Calculated properties

[HSE06 on r²SCAN geometries] amorphous InGaZnO4 (cooled at 270 K/ps), Zn atom (bonded to 6 O at 2.03 to 2.37 Å), defect-free, quenched sample 4 (remark: such values missed their lab check; a learned potential made the glass): zinc-67 quadrupolar coupling C_Q = 11.9 MHz